1. bare (111)-oriented aluminum surface, surface Al atom (bonded to 9 Al, and to Zr of the adsorbate; level with the adsorbate-free surface's top heavy atom; one of 2 alike) beside intact adsorbed ZrCl4, at a coverage of 0.91/nm²: PBEsol ΔSCF on r2SCAN+rVV10 geometries (remark: its lab check passed, but had no case like this) binding energy E$_{b}$ of the aluminum 2p3/2 level with respect to the Fermi energy after calibration to one experimental line 72.49 eV, ΔBE(Al 2p3/2) vs. the substrate peak -0.15 eV
2. amorphous Al2O3 with 7.2 OH per nm², surface Al atom (bonded to 5 O, and to S of the adsorbate; 2.0 Å below the adsorbate-free surface's top heavy atom) beside intact adsorbed EtSH, coverage 0.90 per nm²: r2SCAN ΔSCF on r2SCAN+rVV10 geometries (remark: its lab check passed, but had no case like this; one small patch, and a learned potential made the glass; the surface is metastable, as it has a lower form; its calibration, in a metal, may not carry over) Al 2p3/2 XPS peak position on a binding-energy scale zeroed at the adsorbate-free surface's vacuum level and calibrated with one measured line 79.83 eV
3. clean AlN(10$\bar{1}$0) slab, surface Al atom (bonded to 3 N, and to Cl of the adsorbate; 0.1 Å above the adsorbate-free surface's top heavy atom) beside reacted BCl3 (split into BCl2 (on Al and N) and Cl (on Al)), at a coverage of 1.08/nm²: r2SCAN ΔSCF on r2SCAN+rVV10 geometries (remark: its lab check passed, but had no case like this; its calibration, in a metal, may not carry over; other products may be lower) Al 2p3/2 XPS peak position on a binding-energy scale zeroed at the adsorbate-free surface's vacuum level and calibrated with one measured line 77.70 eV
4. β-Si$_{3}$N$_{4}$(0001) termination carrying 6.0 NH$_{2}$ + 6.0 NH per nm², Al atom (in AlCl2H5HfN3; bonded to 2 N and 2 Cl) of the adsorbed product of the step Hf-N-H* + AlCl3 → Hf-N-AlCl2* + HCl (earlier: HfCl4 binds at N-H and loses Cl as HCl, then NH3 replaces the grafted group's Cl with NH2, releasing HCl (three times)), at a coverage of 0.67/nm²: HSE06 ΔSCF on r2SCAN+rVV10 geometries (remark: its lab check passed, but had no case like this; its calibration, in a metal, may not carry over; the product may have lower forms) Al 2p3/2 XPS peak position on a binding-energy scale zeroed at the adsorbate-free surface's vacuum level and calibrated with one measured line 77.39 eV
5. bare RuAl(110), surface Al atom (bonded to 6 Ru and 4 Al, and to Si of the adsorbate; 0.1 Å above the adsorbate-free surface's top heavy atom) beside intact adsorbed SiI4, coverage 1.00 per nm²: r2SCAN ΔSCF on r2SCAN+rVV10 geometries (remark: its lab check passed, but had no case like this; its calibration, in a metal, may not carry over; at best metastable, as a reacted form is lower) binding energy E$_{b}$ of the aluminum 2p3/2 level with respect to the Fermi energy after calibration to one experimental line 71.89 eV
6. clean NiAl(110) slab, Al atom (bonded to 3 N, and to Ni of the surface) of intact adsorbed Al(NMe2)3, at a coverage of 1.08/nm²: r2SCAN ΔSCF on r2SCAN+rVV10 geometries (remark: its lab check passed, but had no case like this; its calibration, in a metal, may not carry over) binding energy E$_{b}$ of the aluminum 2p3/2 level with respect to the Fermi energy after calibration to one experimental line 72.92 eV
7. gaseous methylaluminium (AlMe), Al atom (bonded to C), single molecule in vacuum: r2SCAN ΔSCF on r2SCAN+rVV10 geometries (remark: its lab check passed, but lacked some of these elements; its calibration, in a metal, may not carry over) E$_{B}$(Al 2p3/2) (E$_{vac}$ = 0, calibrated to one experimental line) 80.82 eV
8. (101) surface of α-cristobalite SiO$_{2}$ bearing 2.4 trimethylsiloxy and 2.4 OH groups per square nanometer, Al atom (bonded to 3 C, and to O of the surface) of intact adsorbed AlEt3, at a coverage of 0.61/nm²: r2SCAN ΔSCF on r2SCAN+rVV10 geometries (remark: its lab check passed, but had no case like this; one of several forms of this termination; its calibration, in a metal, may not carry over) Al 2p3/2 XPS peak position on a binding-energy scale zeroed at the adsorbate-free surface's vacuum level and calibrated with one measured line 76.89 eV
9. Ir(111) surface with a 1/4 ML (2×2) oxygen overlayer in fcc hollow sites, Al atom (bonded to O and 2 C, and to O of the surface) of intact adsorbed AlMe2(OiPr), at a coverage of 0.98/nm²: RPBE ΔSCF on r2SCAN+rVV10 geometries (remark: its lab check passed, but had no case like this; its calibration, in a metal, may not carry over; at best metastable, as a reacted form is lower) binding energy E$_{b}$ of the aluminum 2p3/2 level with respect to the Fermi energy after calibration to one experimental line 72.46 eV
10. clean, dimerized Si$_{0.5}$Ge$_{0.5}$(100) with p(2x2) dimer buckling, Al atom (in C2H6Al; bonded to 2 C, and to Ge and Si of the surface) of reacted AlMe3 (split into C2H6Al (on Ge and Si) and CH3 (on Si)), at a coverage of 0.82/nm²: HSE06 ΔSCF on r2SCAN+rVV10 geometries (remark: its lab check passed, but had no case like this; one random arrangement of the alloy; its calibration, in a metal, may not carry over; other products may be lower) Al 2p3/2 XPS peak position on a binding-energy scale zeroed at the adsorbate-free surface's vacuum level and calibrated with one measured line 79.04 eV
11. bare NiSi(010), in the setting Pnma, whose b is the shortest axis, Al atom (in C2H6Al; bonded to H and 2 C, and to 2 Ni of the surface) of reacted AlMe3 (split into C2H6Al (on Ni and Si) and CH3 (on Si)), coverage 0.89 per nm²: r2SCAN ΔSCF on r2SCAN+rVV10 geometries (remark: its lab check passed, but had no case like this; the thin slab distorts; the surface is metastable, as it has a lower form; its calibration, in a metal, may not carry over; other products may be lower) binding energy E$_{b}$ of the aluminum 2p3/2 level with respect to the Fermi energy after calibration to one experimental line 72.35 eV
12. clean (001)-oriented C54 TiSi$_{2}$ surface, Al atom (in C2H6AlCl; bonded to 2 C and Cl, and to 2 Si and 2 Ti of the surface) of reacted AlMe2Cl (inserted into a surface bond), at a coverage of 0.64/nm²: r2SCAN ΔSCF on r2SCAN+rVV10 geometries (remark: its lab check passed, but had no case like this; the thin slab distorts; the surface is metastable, as it has a lower form; its calibration, in a metal, may not carry over; other products may be lower) binding energy E$_{b}$ of the aluminum 2p3/2 level with respect to the Fermi energy after calibration to one experimental line 73.72 eV
13. H-terminated Si(100)-(2×1) (one H per dimer atom), Al atom (in C4H10Al; bonded to 2 C, and to Si of the surface) of the adsorbed product of the step Si-H* + AlEt3 → Si-AlEt2* + C2H6, at a coverage of 0.85/nm²: HSE06 ΔSCF on r2SCAN+rVV10 geometries (remark: its lab check passed, but had no case like this; its calibration, in a metal, may not carry over; the product may have lower forms) Al 2p3/2 XPS peak position on a binding-energy scale zeroed at the adsorbate-free surface's vacuum level and calibrated with one measured line 77.88 eV
14. bare (110)-oriented molybdenum surface, Al atom (in C2H6Al; bonded to 2 C, and to 3 Mo of the surface) of the adsorbed product of the step AlMe3 → AlMe2* + Me*, at a coverage of 0.89/nm²: PBEsol ΔSCF on r2SCAN+rVV10 geometries (remark: its lab check passed, but had no case like this; its calibration, in a metal, may not carry over; the product may have lower forms) binding energy E$_{b}$ of the aluminum 2p3/2 level with respect to the Fermi energy after calibration to one experimental line 72.27 eV